First-principles data

With EAM (force field), we obtain for Cu4AuPd5 (space group Amm2, #38) (remark: doubtful: it relaxed to a cell whose proportions differ from the given one's by over 8%) a volume of 13.9 Å³/atom.
Calculations on a (10-10) slab of Ni3PdSc4 (space group R-3m, #166) (3.9 Å thick film) with HSE yield a density of states within about 0.2 eV of the Fermi level of 0.532 states/eV per atom.
Calculations on a (1 1 0) slab of CrW3V4 (space group P4/mmm, #123) (10.7 Å thick film) with r2SCAN+rVV10 yield a surface energy of 3.41 J/m2.
Calculations on a (0 1 0) slab of Ga2AuPt (space group Pmc21, #26) (12.7 Å thick film) with r2SCAN+SOC yield a work function of 4.63 eV.
With optB86b-vdW, we obtain for a substitutional Ga impurity at the Mo site in A15 PtMo3 (sublattice concentration 1/24) a density of states within about 0.4 eV of the Fermi level of 0.979 states/eV per atom.
Calculations on a neutral Nb vacancy (site 2 of 4) in MoNb7 (space group P4/mmm, #123) (Nb-rich environment, 32 atoms per supercell) with r²SCAN yield a formation energy of 3.03 eV.
With GGA-PBEsol, we obtain for the (100) surface of Ba2HgAsBi (space group Cmc21) (9.6 Å film) a theoretical band gap of 0.20 eV.
With MS0, we obtain for V2SrBa2O8 (space group R-3m, #166) a theoretical band gap of 4.33 eV.
Calculations on a substitutional P impurity at the O site in K2H2MnOF5 (space group P21/m, #11) (sublattice concentration 1/4) with GGA-PBEsol (remark: not the ground state) yield a substitution energy of 5.29 eV.
With r²SCAN, we obtain for Cu3Ni2Ba (space group Cmcm, #63) a lattice constant a of 10.16 Å, a lattice constant b of 7.942 Å and a lattice constant c of 4.897 Å.
Calculations on a neutral Hf-on-Pd antisite in PdHfSi (space group Pnma, #62) (24-atom cell, μi = μi(pure element)) with r2SCAN+SOC yield a formation energy of 1.95 eV.
Calculations on the (10-10) surface of Zr3Pt2AuAl3 (space group P-62m) (5.9 Å film) with r2SCAN+SOC yield a density of states within about 0.2 eV of the Fermi level of 0.637 states/eV per atom.
With r²SCAN, we obtain for Al2Ag2TeSe3 (space group Fmm2, #42) a bulk modulus of 55 GPa.
With LDA, we obtain for a (0 0 1) slab of IrHf2 (space group I4/mmm, #139) (15.6 Å thick film) a work function of 4.39 eV.
Calculations on a 2D slab of SnSSe with HISS yield a theoretical widest gap near the Fermi level of 2.196 eV and a theoretical gap between filled and empty levels of 2.196 eV.
With HSE, we obtain for tetragonal TiSnO3 an onset of strong absorption (10 per μm) of 3.659 eV, a reflectance at 589 nm of 16.66 %, a refractive index at 589 nm of 2.379, an extinction coefficient at 589 nm of 0.000, a refractive index at 193 nm of 2.579 and an extinction coefficient at 193 nm of 0.939.